* beta-gallium sesquioxide in C2/m, calcium incorporated on the gallium sublattice, on the 4i site with 6 O neighbours at a mean 2.00 Å: DD-RSH-CAM distance from the Ca atom to its nearest neighbour, O (charge +1) 2.10 Å, displacement of the Ca atom from the lattice site (charge +1) 0.14 Å, distance from the Ca atom to its nearest neighbour, O (charge 0) 2.18 Å, displacement of the Ca atom from the lattice site (charge 0) 0.09 Å, distance from the Ca atom to its nearest neighbour, O (charge -1) 2.15 Å, displacement of the Ca atom from the lattice site (charge -1) 0.08 Å